{"compound": "Sc5SnTe5 (scandium tin telluride)", "space_group": "C2/m", "system": "(1 0 0) surface, 18.4 Å thin film", "method": "HSE12s", "remark": "doubtful: it includes the strain energy of another functional's geometry", "γ_surf [J/m²]": 1.04}
{"compound": "Hf4SSe4Te3", "space_group": "P1", "system": "neutral selenium-site vacancy (site 2 of 4), supercell size: 24 atoms, reference: pure elements", "method": "HSE06+D3(BJ)", "remark": "doubtful: it includes the strain energy of another functional's geometry", "formation energy [eV]": 4.56}
{"compound": "(1 0 0)-oriented potassium aurate surface", "space_group": "Cmcm", "system": "6.5 Å thin film", "method": "DFT-r2SCAN", "γ_surf [J/m²]": 0.25}
{"compound": "palladium monotelluride", "system": "film, in (11-20) orientation,, approximately 10 Å thick, with Pt on the outermost Pd sites", "method": "DFT-HSE06", "work function φ [eV]": 4.80}
{"compound": "Ba2CaYTe4", "space_group": "P2/m", "system": "Ti substituting for Y, 1 in 4", "method": "HISS", "net spin magnetisation per cell [μ_B]": 1.928, "maximum local spin moment [μ_B]": 1.870}
{"compound": "Ir-Rh-Co compound Ir5Rh2Co7", "space_group": "P3m1", "system": "platinum-on-cobalt substitution (site 6 of 7), with 14.3% platinum", "method": "DFT (LDA)", "remark": "doubtful", "net spin magnetisation per cell [μ_B]": 0.001}
{"compound": "Ta-Pt-Al-In compound Ta4Pt4Al3In", "space_group": "P-43m", "method": "DFT-r2SCAN", "hole effective mass m_h* harmonically averaged over directions [m0]": 0.244, "Voigt–Reuss–Hill shear modulus [GPa]": 85.02, "Hill Young's modulus E_H [GPa]": 221.4, "ΔE_mix vs. F-43m TaPtAl and F-43m TaPtIn [meV per atom]": 4.273, "Poisson's ratio (Hill)": 0.302, "polycrystalline longitudinal elastic wave velocity v_l [km/s]": 4.886}
{"compound": "TiMo", "space_group": "Pmmn", "system": "(010) surface, 7.9 Å film", "method": "DFT-PBEsol", "γ_surf [J/m²]": 2.75}
{"compound": "YCu2O4 (yttrium copper oxide)", "space_group": "C2/c", "method": "DFT-r2SCAN", "DOS within ~0.4 eV of E_F [states/eV per atom]": 0.231, "near-E_F spin polarization [%]": 88.71, "maximum local spin moment [μ_B]": 0.350}
{"compound": "Zr2InN (zirconium indium nitride)", "space_group": "Cmcm", "system": "(0 0 1) surface, 4.6 Å thin film", "method": "r²SCAN+SOC", "work function φ [eV]": 3.43}
{"compound": "Pd-Zn-Bi compound Pd12Zn3Bi", "space_group": "P4/mmm", "system": "magnesium-on-zinc substitution (site 2 of 2), 1 out of 6", "method": "r²SCAN+SOC", "remark": "doubtful: it includes the strain energy of another functional's geometry", "substitution energy [eV]": -0.59}
{"compound": "Pt-Pd-Bi compound Pt4Pd4Bi", "space_group": "I4/mmm", "system": "(1 1 0) surface, 12.0 Å thin film", "method": "MS-PBEl", "DOS within ~0.2 eV of E_F [states/eV per atom]": 1.122}
{"compound": "V2AlN (vanadium aluminum nitride)", "space_group": "R-3m", "method": "DFT-r2SCAN", "unit-cell edge length a [Å]": 2.856, "unit-cell parameter c [Å]": 19.95, "density [g/cm³]": 5.051, "mean nearest-neighbour (NN) spacing [Å]": 2.179, "shortest interatomic contact [Å]": 1.983}
{"compound": "chalcopyrite silver aluminum disulfide", "space_group": "I-42d", "system": "sodium-on-aluminum substitution, with 25% sodium", "method": "DFT-r2SCAN", "theoretical widest gap in the density of states around E_F [eV]": 2.229, "theoretical gap between the highest occupied and lowest unoccupied levels [eV]": 0.000, "measured": "undoped AgAlS2 (chalcopyrite, I-42d): band gap = 3.13 eV"}
{"compound": "Ru-Au-Al compound Ru3AuAl4", "space_group": "Pmmm", "system": "cobalt-on-ruthenium substitution (14-fold site), 1 out of 12", "method": "DFT-r2SCAN", "substitution energy [eV]": 0.93}
{"compound": "wurtzite cadmium selenide", "system": "titanium-on-cadmium substitution, with 25% titanium", "method": "BEEF-vdW", "theoretical widest gap in the density of states around E_F [eV]": 1.087, "theoretical gap between the highest occupied and lowest unoccupied levels [eV]": 0.000, "measured": "undoped CdSe (α, P63mc): band gap = 1.74 eV (298 K)"}
{"compound": "Sr2MnBiO6 (strontium manganese bismuth oxide)", "space_group": "C2/m", "method": "AM05", "magnetic moment per atom [μB per atom]": 0.32}
{"compound": "LiCaUF8 (lithium calcium uranium fluoride)", "space_group": "I-4", "system": "neutral interstitial hydrogen, cell size N_atoms = 33", "method": "DFT-r2SCAN", "net spin magnetisation per cell [μ_B]": 4, "maximum local spin moment [μ_B]": 1.294}
{"compound": "WSnS4", "space_group": "Pmmn", "system": "sheet, 4 layers", "method": "r²SCAN+rVV10+SOC", "work function φ [eV]": 6.07}
{"compound": "(0001)-oriented ordered W0.5Mo0.5Ru3 surface", "space_group": "P-3m1", "system": "8.6 Å thin film", "method": "PET-OMAD-S (machine-learned potential)", "γ_surf [J/m²]": 2.73}
{"compound": "Ti2VPt", "space_group": "Ama2", "method": "DFT-r2SCAN", "density [g/cm³]": 9.431, "mean nearest-neighbour (NN) spacing [Å]": 2.528, "unit-cell edge length a [Å]": 4.964, "cell parameter along the b axis [Å]": 6.963, "unit-cell parameter c [Å]": 6.963, "mean separation ⟨d⟩ between titanium and its 14 closest neighbors [Å]": 2.870}
{"compound": "Pd-Au compound Pd4Au3", "space_group": "Immm", "system": "(0 1 0) surface, 9.9 Å thin film", "method": "DFT-r2SCAN", "mean nearest-neighbour (NN) spacing [Å]": 2.804, "film thickness (nucleus to nucleus) [Å]": 7.952, "shortest interatomic contact [Å]": 2.784}
{"compound": "MgCdZn3Te5 (magnesium cadmium zinc telluride)", "space_group": "R3m", "method": "vdW-DF2", "hole effective mass m_h* harmonically averaged over directions [m0]": 0.231}
{"compound": "ZrS2Br2", "space_group": "P-1", "system": "2D slab, 4L", "method": "r²SCAN+D3(BJ)-ATM", "E_vac − E_CBM [eV]": 4.60}